First-principles data

compound  space group  case  theory  remark  result
Ruddlesden-Popper-type Sr4Ti3O10 with calcium substituting for 4 of the strontium atoms in 2 formula units  -  lowest arrangement found, stress-free, space group Aea2, the ideal Ruddlesden-Popper cell's axes a ≤ b  PBEsol on r2SCAN+rVV10 geometries  not checked against measurements; the Ruddlesden-Popper cell can't hold tilts that may lower it  average Born effective charge of Ti along the a axis 6.92 e; site-averaged b-axis Born effective charge of titanium 6.92 e; avg. Ti Born effective charge (BEC, cc component) 6.19 e; average Born effective charge of O along the a axis -3.05 e; site-averaged b-axis Born effective charge of oxygen -3.05 e; avg. O Born effective charge (BEC, cc component) -2.91 e
dissociation of adsorbed CH3CH(CH3)CHC(CH3)CH3 into adsorbed CH3C(CH3)CHC(CH3)CH3 and H on Ru(0001)  -  -  harmonic transition-state theory on optB88-vdW//rev-vdW-DF2  the same calculation in rev-vdW-DF2 missed its lab check on barriers  log10 k_fwd (s⁻¹) at 200 °C 11.5; log10 k_fwd (s⁻¹) at 300 °C 11.8; log10 k_fwd (s⁻¹) at 400 °C 12.0; log10 of the backward rate constant in site⁻¹ s⁻¹ at 300 °C and unit coverages 6.6; log10 of the reaction probability per incident gas molecule at 300 °C 0.0
reaction of HF with Ga(OH)2(H2O)–PH2 (model compound for GaP) that cleaves the Ga–P linkage in aqueous solution  -  4 additional explicit waters, etchant concentration 1 mol/L, via initial coordination of the entering group to the metal  ωB97M-V/SMD//B3LYP-D4  this method missed its lab check; includes the metal's uptake of water; the metal may hold too few waters  reactant complex (RC) electronic energy relative to infinitely separated reactants -85.9 kJ/mol; electronic energy of the first transition state relative to the separated reactants (H transfer) -14.3 kJ/mol; electronic energy of the first intermediate relative to the separated reactants (with the bond whole and no new group other than water on the metal) -36.2 kJ/mol; Eel(TS2, Ga–F forming) − Eel(separated reactants) -28.2 kJ/mol; second-intermediate electronic energy (bond not yet cleaved, incoming non-water group coordinated to the metal, zero at infinitely separated reactants) -78.1 kJ/mol; electronic energy of the third transition state (Ga–P bond breaking) with respect to the separated reactants -79.6 kJ/mol
MoCl2 adsorbate on the mixed molybdenum/nitrogen termination of beta-Mo2N(001)  -  -  RPBE//rev-vdW-DF2  the same calculation in rev-vdW-DF2 missed its lab check  formation energy (reference species: Mo(s), HCl(g), H2(g)) -1.73 eV
nickel monosilicide  Pnma, orthorhombic  defect complex of Al_Si with off-centre O_Ni, MnP-type, 96-site supercell, pair separation 4.46 Å, lattice-site separation 3.75 Å, no common host neighbors, O coordinated by 3 Si  RPBE on rescaled r2SCAN geometries  not checked against measurements; may include binding to the vacancy beside O  binding energy (positive for attraction) 0.063 eV
corundum (alumina)  -  Au interstitial, N↑ − N↓ equivalent to 0 μB at q = +1 and 1 μB at q = 0, higher-lying local minimum at q = 0  DFT-HSE06  one charge is never the lowest (negative U); it has rearranged away from the named sites; such energies were too low in their lab check  vertical photoionization energy for electron emission from charge state 0 2.91 eV; Eem for hole capture at q = 0 (vertical, if radiative) 5.21 eV
a-InZnO (In:Zn = 1:1)  -  O atom (bonded to 1 In and 3 Zn; 2.96 Å from the defect) at an O vacancy holding one H (charge -1; as H on metal; the missing O was bonded to 1 In and 3 Zn; nearest metals Zn at 1.8 Å, Zn at 2.1 Å, In at 2.2 Å, Zn at 2.4 Å and Zn at 3.3 Å)  HSE06 on r2SCAN geometries  such values missed their lab check; a learned potential made the glass; it may ionize in a larger cell; metals trap two of the electrons, and in HSE06 such forms are almost never as stable as charge +1  NQCC C_Q for ¹⁷O 3.15 MHz
aluminum arsenide  F-43m, cubic  γ-line for a rigid shift of 1/2[1-10] on the (110) plane  HSE06 on r2SCAN geometries  not checked against measurements  γ_usf with in-plane atomic positions held fixed and relaxation along the plane normal 1598 mJ/m²
P21/c monoclinic phase of Hf0.5Zr0.5O2 with La dopants at 6.25% of cation sites and charge-neutralizing O vacancies at 1.56% of sites  -  polar-phase (001) in-plane lattice, ε∥ = +1%, this phase in its lowest-energy epitaxial orientation, single quasirandom Hf15Zr15La2O63 supercell  DFT (LDA)  not checked against measurements  shortest lattice parameter of the pseudocubic cell 5.072 Å; bpc (apc ≤ bpc ≤ cpc) 5.196 Å; longest edge of the pseudocubic cell 5.277 Å
atomic H overlayer on the Al-Sc co-terminated (111) face of Al3Sc  -  supercell area of 1.16 nm²  RPBE//rev-vdW-DF2  not checked against measurements  adsorbate formation energy averaged over the layer, 23.2 nm⁻², with the chemical potential set by H2(g) 0.18 eV
I + Tl system (two neutral atoms in free space)  -  lowest-lying state found, central collision (b = 0), energy in the centre-of-mass frame  scalar-relativistic ωB97M-V  not checked against measurements; lacks spin-orbit coupling, which matters here  turning-point distance for a collision energy of 1 eV 2.109 Å; turning-point distance for a collision energy of 3 eV 2.022 Å; turning-point distance for a collision energy of 10 eV 1.837 Å; turning-point distance for a collision energy of 30 eV 1.596 Å; turning-point distance for a collision energy of 100 eV 1.304 Å
La/Nb co-substituted Pca2₁ HfO2 (La on 12.5% of cation sites, Nb on 12.5% of cation sites)  -  fully relaxed, one Hf24La4Nb4O64 SQS, uniform shift-across (SA) switching path through Pbcm, O passing through the cation planes  HSE06 on r2SCAN+rVV10 geometries  -  calculated bandgap (at the transition state) 4.42 eV
a-SiO2 slab with 4.1 surface OH per nm²  -  reaction O-H* + Hf(NMe2)4 → O-Hf(NMe2)3* + HNMe2 (Hf(NMe2)4 = tetrakis(dimethylamido)hafnium) at a full inhibitor layer of 2,2,6,6-tetramethyl-3,5-heptanedione (enol) (bound by Hthd + OH* → C11H19O2* + H2O; 1.4 per nm²), less one molecule per cell,, surface cell area 1.45 nm²  optB88-vdW//r2SCAN+rVV10  not checked against measurements; from a constrained structure, not a true saddle; one patch of a glass that a learned potential made; the slab has a lower form  saddle-point energy relative to the isolated reactants -1.32 eV; Ea from the adsorbed state 0.11 eV
gaseous W(NtBu)2(NMe2)2⁻  -  doublet, anion of: bis(tert-butylimido)bis(dimethylamido)tungsten (BTBMW)  ωB97X-D3(BJ)  -  Hirshfeld charge on W 0.56 e; Hirshfeld charge on each tert-butylimido ligand -0.45 e; Hirshfeld charge per dimethylamido ligand -0.33 e; unpaired spin population on tungsten from Hirshfeld analysis 0.77; Hirshfeld spin population on each tert-butylimido ligand 0.02; Hirshfeld spin on each dimethylamide ligand 0.10
first intermediate in the aqueous cleavage of the Si-H bond of Si(AsH2)(SiH3)(OH)-H (a cluster model of silicon with arsenic) by OH⁻  -  3 further explicit waters, etchant at 1 mol/L, associative path; at this point: adduct  ωB97M-V/SMD//B3LYP-D4  -  WBI of the Si–H bond to the leaving group 0.86; IAO charge on the central Si atom 1.03 e; IAO partial charge of the leaving hydrogen atom -0.20 e
Ce-alloyed polar Pca2₁ HfO2 with Ce on 18.8% of cation sites  -  fully relaxed, one Hf26Ce6O64 SQS, uniform shift-across (SA) switching path through Pbcm, O passing through the cation planes  DFT (LDA)  not checked against measurements  polarization switching barrier 146.0 meV per formula unit; energy of the switched state referenced to the as-built state, dopants staying on the same sites 1.6 meV per formula unit; half the switched polarization along c 74.6 μC cm⁻²
gaseous SiCl2(OSiH3)  -  name: dichloro(siloxo)silicon  ωB97M-V//ωB97X-D3(BJ)  -  weight of Si-centered 3p orbitals in the vertical-ionization hole orbital 34 %; weight of Cl-centered 3p orbitals in the vertical-ionization hole orbital 27 %; weight of Si-centered 3s orbitals in the vertical-ionization hole orbital 26 %; weight of O-centered 2p orbitals in the vertical-ionization hole orbital 7 %; residual weight of the vertically ionized orbital after projecting out the occupied free-atom shells 5 %; hole-orbital RMS radius (vertical ionisation) 1.8 Å
AlN (0001) face covered with adsorbed hydrogen  -  reaction Mg(C5H5)2(g) + H* → MgC5H5* + C5H6(g) (exchange with a surface group; the molecule's C atom bonds to the surface group's H atom, and the rest of the molecule stays on the surface) at a surface Al atom, three out of four top-layer atoms carry H, 1.00 nm² simulation cell  r2SCAN+rVV10  not checked against measurements  precursor-state adsorption energy before reaction (negative = bound) -1.69 eV
transition state of the gas-phase protolysis Ir(acac)(cod) + HI → Ir(cod)I + Hacac  -  singlet path; Hacac: acetylacetone (enol), acac: acetylacetonate, cod: 1,5-cyclooctadiene  ωB97X-D3(BJ)  -  Ir···O separation in the bond undergoing cleavage 2.10 Å; bond order (Mayer) of the Ir–O bond undergoing cleavage 0.63; H···I separation in the bond undergoing cleavage 1.89 Å; bond order (Mayer) of the H–I bond undergoing cleavage 0.57; incipient Ir–I bond distance 3.37 Å; Mayer bond index for the forming Ir-I bond 0.22
hydrogenated amorphous silicon carbonitride (SiCN:H) with 21% H (modelled as Si46N32C26H28)  -  reaction Si-H + NH3 → Si-NH2 + H2 of one molecule with one Si-H bond, at one 1.49 Å bond picked for a low transition state, with the attacked Si bonded to 1 H and 3 N, and the leaving H to 1 Si  rev-vdW-DF2 on r2SCAN+rVV10 geometries  not checked against measurements; the glass is a bond-switching model; this glass's gap and easiest reactions may be those of defects  encounter complex energy relative to the infinitely separated molecule and glass -0.46 eV
amorphous In-Ga-Zn oxide (In:Ga:Zn = 3:1:1)  -  Zn atom (bonded to 5 O; 3.74 Å from the defect) at interstitial H (charge -1; as H on metal; nearest metals In at 1.9 Å, In at 1.9 Å, Ga at 2.7 Å, Zn at 3.0 Å and Zn at 3.0 Å)  LAK on r2SCAN geometries  such values missed their lab check; a learned potential made the glass; usually not the lowest form at this charge; includes a lasting rearrangement of the glass  C_Q (e²qQ/h) of ⁶⁷Zn -21.1 MHz
SiO2 (amorphous, Si:OH = 6:1, model formula Si36O75H6)  -  reaction Si-O + H2 → Si-H + H-O of one molecule with one Si-O bond, site selected as typical, Si–O distance 1.62 Å, first shell of 4 O for the attacked Si and 2 Si for the leaving O, Si–O–Si = 131°  transition-state theory on r2SCAN+rVV10  not checked against measurements; the glass is a bond-switching model; no tunnelling or back reaction  log10(A/s⁻¹) at 25 °C (ZPE term included in A) 12.7; base-10 logarithm of the unimolecular rate constant in s⁻¹ for reaction of the pre-reactive complex at 400 °C -4.0; log₁₀ of the pseudo-first-order rate constant per bond in s⁻¹, in equilibrium with gas at 1 bar and 400 °C -13.8; log10(A/s⁻¹) at 400 °C (ZPE term included in A) 12.4; base-10 logarithm of the unimolecular rate constant in s⁻¹ for reaction of the pre-reactive complex at 900 °C 2.8; log₁₀ of the pseudo-first-order rate constant per bond in s⁻¹, in equilibrium with gas at 1 bar and 900 °C -5.2
zinc blende indium arsenide  F-43m, cubic  substitutional P impurity at the In site, charge state +2  HSE06 (partly with r2SCAN force constants) + T-matrix  not checked against measurements; the defect's scattering is probably a little low; a weak resonance can come from the cell's size  resonance frequency for phonon scattering 2.6 THz
perovskite SrTiO3:Ba (4 Ba_Sr per 8 f.u.)  -  one quasi-random cell, (001) film at +1% biaxial strain, space group Ama2, pseudocubic axes a ≤ b  r2SCAN+rVV10  not checked against measurements; for one orientation of the dopants  unit-cell dimension a 3.990 Å; lattice parameter b 3.990 Å; lattice parameter c 3.912 Å; V_cell/Z 62.27 Å³; avg. ∠M–X–M (X = anion linking MX₆ octahedra) 173.0 °
gas-phase dissociative electron attachment e⁻ + 1,4-C6H4F2 → C6H3F2⁻ (SMILES Fc1[c]cc(F)cc1) + H  -  parent molecule: 1,4-difluorobenzene  r2SCAN-D4//ωB97X-D3(BJ)  not checked against measurements  thermochemical threshold at 0 K 2.91 eV
Te-doped brookite TiO2 (2 Te on Ti sites per 8 f.u.)  -  one quasi-random cell, stress-free, space group Pc  r2SCAN+rVV10  not checked against measurements; the brookite cell's phonons weren't tested  ⟨Te–X⟩ bond length 2.056 Å; effective coordination number (ECN) of tellurium 4.9; ⟨Ti–X⟩ bond length 1.948 Å; effective coordination number (ECN) of titanium 5.5
(33-61) twin boundary in WC-type MoP  -  -  RPBE  not checked against measurements  GBE (grain boundary energy) 1.776 J/m2
Ba-substituted Pbca ZrO2 (antipolar orthorhombic), Ba/(all cations) = 3.12%, compensating O vacancy site fraction = 1.56%  -  polar-phase (111) in-plane lattice, ε∥ = +3%, this phase in its lowest-energy epitaxial orientation, single quasirandom Zr31BaO63 supercell  DFT-PBEsol  not checked against measurements  shortest lattice parameter of the pseudocubic cell 5.114 Å; bpc (apc ≤ bpc ≤ cpc) 5.158 Å; longest edge of the pseudocubic cell 5.333 Å
Σ13 (320)[001] symmetric tilt grain boundary in rock-salt TaC  -  -  DFT-r2SCAN  -  nearest-neighbor C-C distance (shortest) 2.72 Å; minimum C-Ta distance 2.06 Å; nearest-neighbor Ta-Ta distance (shortest) 2.91 Å
a-Si3N4 with 4.3 NH2/nm² and 4.3 NH/nm²  -  reaction CH3O3S* + H2O → MeSO3H + OH* at a full inhibitor layer of methanesulfonic acid (bound by MeSO3H + NH2* → CH3SO3* + NH3; 3.4 per nm²), surface cell area 1.16 nm²  r2SCAN+rVV10  its edge-sharing tetrahedra may be unusually reactive; one patch of a glass that a learned potential made; the slab has a lower form  length of the new O-Si bond in the product 1.64 Å
isolated Li atom on a suspended pristine 1H-WSe2 monolayer  -  -  RPBE on r2SCAN+rVV10 geometries  not checked against measurements  out-of-plane migration barrier through the layer from the landing site 2.90 eV
otherwise H-covered Ge(001)-2×1, with its top layer of Si  -  band of the bend of SiH bonded to two Ge (mixed with the bend of H bonded to two Si; the lower in wavenumber of 2 such; one mode per cell) at the reacting site after the step Cl* + H* → HCl(g) (with both atoms from the first of two neighbouring top atoms that aren't dimerised (SiH-Cl and SiH-H); each site atom also has an outer H), 2.6 nm² surface cell  rev-vdW-DF2  not checked against measurements; the product may have lower forms  infrared band strength per cell for out-of-plane polarisation 0.0 km/mol